{"formula": "Ni2FeTaO6", "sg": "R3", "xc": "r2SCAN+U", "remark": "without LO-TO splitting", "maximum zone-center phonon frequency (no LO-TO splitting) [1/cm]": 779}
{"formula": "BaNi(SO4)2", "sg": "C2/m", "xc": "r2SCAN+U", "calculated Eg^dir [eV]": 4.52}